Computed values

Calculations on Sr2Hf2Ta2O11 (P-1) with HSE06 yield a calculated band gap of 5.1 eV.
Calculations on BiNiReO6 (P-1) with r2SCAN+U yield a volume of 15 Å³/atom.
With r2SCAN+U, we obtain for NaCrO2 (R3m) a volume of 10 Å³/atom.
With PBE, we obtain for tetragonal Bi1 Cs2 Tl2 (I4/m) a calculated least direct gap of 0.33 eV.
Calculations on cubic O6 Rb1 Ta2 Tl1 (Fm-3m) with HSEsol yield a volume of 13 Å³/atom.
With PBE, we obtain for KHgAs (P63/mmc) a density of 5.54 g/cm³, an energy above competing phases of -22 meV/atom, a cohesive energy of 1.71 eV/atom and a states at Fermi level of 0.05 per eV per atom.
Calculations on cadmium iron oxide spinel ferrite with HSE06 yield a narrowing of the HSE06 gap on aligning the spins of 0.85 eV and a HSE06 gap with parallel spins of 2.54 eV.
With r2SCAN, we obtain for monoclinic Ca2 N4 Ti1 Zn2 (C2/m) a density of 4.78 g/cm³, an energy above competing phases of 235 meV/atom and a cohesive energy of 4.24 eV/atom.